Simulation summary

* V₂GaInO₆ in P2₁: r2SCAN+U volume per atom 11.3 Å³ per atom
* TaZrSc₂N₅ in P1, no spin: r2SCAN meta-GGA formation energy per atom -1.76 eV per atom
* melilite-type Be₂Y₂SiO₇(201): r2SCAN meta-GGA specific surface energy 1.46 J/m2
* SnY₂Se₄ in R3̄m: AFQMC on cohesion (with the RPA's size correction) E_coh (AFQMC) 4.83 eV per atom, fraction of the cohesive energy due to electron correlation 35 %
* Zr₅CSb₃(101̄0) in P6₃/mcm: r2SCAN meta-GGA specific surface energy 1.16 J/m2
* Mo₂WN₃ in C2/m: r2SCAN meta-GGA ρ 10.57 g cm⁻³, E_hull (compound itself excluded from the hull) 16 meV/atom, cohesion energy 6.12 eV per atom, DOS at the Fermi level 0.13 per eV per atom
* Au₄Cu₃Ni in P4/mmm: r2SCAN meta-GGA compression modulus 164 GPa
* Co2Si3O8 in I212121: r2SCAN meta-GGA magnetic moment per atom 0.00 μB/atom
* Cu₂SiO₄ in P4₂/mcm: r2SCAN+U compression modulus 119 GPa
* ReWC₂ in R3̄m: r2SCAN meta-GGA formation energy per atom 0.62 eV per atom
* TaMgO in P2₁/m: r2SCAN meta-GGA volume per atom 12.3 Å³ per atom
* Be4AlC2HS in P63mc: r2SCAN meta-GGA formation energy per atom -0.33 eV per atom
* InScZnSe₄ in R3m: r2SCAN+rVV10 ρ 5.04 g cm⁻³, E_hull (compound itself excluded from the hull) 75 meV/atom, cohesion energy 3.88 eV per atom
* Th₃La₂ in Immm: r2SCAN+rVV10 volume per atom 32.9 Å³ per atom
* YMnTe3 in P21/m: r2SCAN+rVV10 highest magnetic moment on any atom 4.35 μB, magnetisation μ0M 0.00 T, magnitude of the spin polarization at the Fermi level 0.00 %, energy of the lowest non-ferromagnetic order relative to the ferromagnetic state -82 meV per magnetic atom
* La2CuFeO6 in R-3, start: HSE06: spin-polarised G0W0@HSE06 (with PBEsol+U's spin-orbit coupling added) Eg (HSE06+G0W0+SOC) 1.85 eV, conduction-band-edge exchange splitting ΔEex (G₀W₀/HSE06 + SOC) 1.70 eV, energy of the lowest unoccupied d state above the CBM (G0W0 on HSE06, with SOC) 0.00 eV
* NiRb₂Se₃ in P2₁/m, no spin: r2SCAN meta-GGA volume per atom 28.7 Å³ per atom
* MnFeRuO6 in P312: r2SCAN+U resultant moment per magnetic site with spin orientations relaxed 0.33 μB
* Mn₃Y₂Si in R3̄m: r2SCAN meta-GGA G 52 GPa, modulus of elasticity in tension 124 GPa
* BaIr2O5 in P21/c: r2SCAN meta-GGA volume per atom 13.4 Å³ per atom
* Cu₂BaO₃ in Pnma: r2SCAN+U stabilisation energy of spiral magnetic order with respect to the lowest-energy collinear order 0.3 meV per magnetic atom
* ScMn3P3 in Cmc21: r2SCAN+rVV10 ρ 4.23 g cm⁻³, E_hull (compound itself excluded from the hull) 104 meV/atom, cohesion energy 4.41 eV per atom, DOS at the Fermi level 0.26 per eV per atom
* NbKTe₂ in R3̄m, double counting: fixed, bands: pbesol, kelvin: 600: PBEsol+DMFT at 600 K with a fixed double counting share of the density of states projected onto magnetic ions at the poorer gap edge in dynamical mean-field theory (0 if there is no gap or a wide band sets it) 0.00 %
* VMg₄O₅ in R3̄m, bands: r2scan, kelvin: 600: r2SCAN+DMFT on the frontier bands at 600 K instantaneous local magnetic moment along one axis from DMFT on the frontier bands 2.97 μB
* RuGdO₄ in P1̄: a test of r2SCAN's magnetic order (no splitting calculated) (remark: not an altermagnet) HSE06 mean altermagnetic band splitting 0.000 eV
* CuLa₃O₅ in P2₁/m: r2SCAN meta-GGA formation energy per atom -3.07 eV per atom
* NbRhF₈ in P1̄: r2SCAN+rVV10 volume per atom 12.4 Å³ per atom
* PdFe₂Nb₃ in Fd3̄m: r2SCAN meta-GGA (remark: the magnetic order is undecided) magnetic moment per atom 0.58 μB/atom
* chalcopyrite AlInAs₂: r2SCAN+rVV10 calculated E_gap 1.34 eV
* Mo₂Si in I4/mcm: r2SCAN meta-GGA formation energy per atom -0.32 eV per atom
* WInBiSe₅ in P1̄: r2SCAN+rVV10 calculated E_gap 0.00 eV
* V₂SrO₅ in C2/c: r2SCAN+U energy of the lowest non-altermagnetic order relative to the lowest altermagnetic order -0.6 meV per magnetic atom